Calculated properties

Formula & Symmetry & Functional & Volume [Å³/atom] \\
\hline
MoHfCN & P3m1 & PET-OMat-S (machine-learned potential) & 11 \\